Calculated properties

Within r²SCAN, wurtzite Ga0.75Sc0.25N containing 8.33 at.% yttrium relative to total cations (zero stress, one Ga32Sc12Y4N48 special quasirandom structure (SQS)) (remark: not checked against measurements) is found to have an open-circuit LA velocity along c, vL^D of 6.94 km s⁻¹.

wurtzite GaN containing 4.17 at.% erbium relative to total cations (zero stress, one Ga46Er2N48 special quasirandom structure (SQS)) was studied in LDA (remark: not checked against measurements), where its open-circuit LA velocity along c, vL^D equals 7.69 km s⁻¹.

Within LDA, wurtzite GaN with Sc on 33.3% of the cation sites, with the dopants confined to every second basal plane (stress-free, Ga32Sc16N48 cell) (remark: not checked against measurements) is found to have an open-circuit LA velocity along c, vL^D of 7.28 km s⁻¹.

wurtzite ZnO containing 33.3 at.% magnesium relative to total cations ((0001) film, -1% epitaxial strain, one Zn32Mg16O48 SQS supercell) was studied in r²SCAN (remark: not checked against measurements), where its open-circuit LA velocity along c, vL^D equals 7.08 km s⁻¹.

wurtzite-type AlN with strontium substituted on 8.33% and germanium on 8.33% of the cation sites (zero stress, one Al40Sr4Ge4N48 special quasirandom structure (SQS)) was studied in HSE, where its open-circuit LA velocity along c, vL^D equals 9.65 km s⁻¹.

Within r²SCAN, wurtzite-type AlN with magnesium substituted on 16.7% and titanium on 16.7% of the cation sites ((0001) film, +2% epitaxial strain, one Al32Mg8Ti8N48 SQS supercell) (remark: not checked against measurements) is found to have an open-circuit LA velocity along c, vL^D of 8.83 km s⁻¹.

wurtzite-type AlN with zinc substituted on 16.7% and silicon on 16.7% of the cation sites ((0001) film, 0% epitaxial strain, one Al32Zn8Si8N48 SQS supercell) was studied in GGA-PBEsol (remark: not checked against measurements), where its open-circuit LA velocity along c, vL^D equals 10.03 km s⁻¹.

Within r²SCAN, wurtzite-type AlN with zinc substituted on 16.7% and zirconium on 16.7% of the cation sites ((0001) film, -3% epitaxial strain, one Al32Zn8Zr8N48 SQS supercell) (remark: not checked against measurements) is found to have an open-circuit LA velocity along c, vL^D of 8.97 km s⁻¹.

wurtzite GaN containing 33.3 at.% lanthanum relative to total cations ((0001) film, +1% epitaxial strain, one Ga32La16N48 SQS supercell) was studied in r²SCAN (remark: not checked against measurements), where its open-circuit LA velocity along c, vL^D equals 5.81 km s⁻¹.

wurtzite Al0.75Sc0.25N containing 16.7 at.% lanthanum relative to total cations ((0001) film, +2% epitaxial strain, one Al28Sc12La8N48 SQS supercell) was studied in r2SCAN+rVV10 (remark: not checked against measurements), where its open-circuit LA velocity along c, vL^D equals 7.43 km s⁻¹.

wurtzite AlN containing 8.33 at.% scandium relative to total cations (zero stress, one Al44Sc4N48 special quasirandom structure (SQS)) was studied in r2SCAN+rVV10, where its open-circuit LA velocity along c, vL^D equals 10.50 km s⁻¹.

Within LDA, wurtzite-type AlN with zinc substituted on 25% and germanium on 25% of the cation sites (zero stress, one Al24Zn12Ge12N48 special quasirandom structure (SQS)) is found to have an open-circuit LA velocity along c, vL^D of 9.00 km s⁻¹.

wurtzite Al0.67Sc0.33N with Ca on 4.17% of the cation sites and Ti on 4.17% of the cation sites (stress-free, one quasi-random Al28Sc16Ti2Ca2N48 cell) was studied in HSE, where its open-circuit LA velocity along c, vL^D equals 8.52 km s⁻¹.

wurtzite Al0.75Sc0.25N with Y on 12.5% of the cation sites (stress-free, one quasi-random Al30Sc12Y6N48 cell) was studied in HSE, where its open-circuit LA velocity along c, vL^D equals 8.34 km s⁻¹.

Within r2SCAN+rVV10, wurtzite-type Al0.75Sc0.25N with magnesium substituted on 8.33% and zirconium on 8.33% of the cation sites (zero stress, one Al28Sc12Zr4Mg4N48 special quasirandom structure (SQS)) is found to have an open-circuit LA velocity along c, vL^D of 8.37 km s⁻¹.

Within r²SCAN, wurtzite GaN containing 8.33 at.% scandium relative to total cations ((0001) film, -1% epitaxial strain, one Ga44Sc4N48 SQS supercell) (remark: not checked against measurements) is found to have an open-circuit LA velocity along c, vL^D of 7.99 km s⁻¹.